DFT results

Calculations on TiZr3SSe7 (space group P3m1, #156) with optB88-vdW yield an average volume per atom of 24.8 Å³/atom.

Calculations on MnLi2SiTe4 (space group I-42m, #121) (lattice fixed to that of MgLi2SiTe4) with r²SCANh yield a computed electronic band gap of 1.70 eV.

Calculations on In2BSbAs2 (space group Imm2) with r2SCAN meta-GGA yield a maximum distance from As to its first-shell neighbors of 2.604 angstrom.

With DFT-LDA, we obtain for SiZr2N (space group Immm, #71) a computed electronic band gap of 0.00 eV.